{"formula": "Nb3Fe", "sg": "P4/mmm", "xc": "v2-sregTM", "net magnetic moment μ [μ_B/atom]": 0.1}
{"formula": "In2NiO4 spinel", "case": "opposite spins on successive (001) layers", "xc": "DFT-PBEsol", "net magnetic moment μ [μ_B/atom]": 0.0}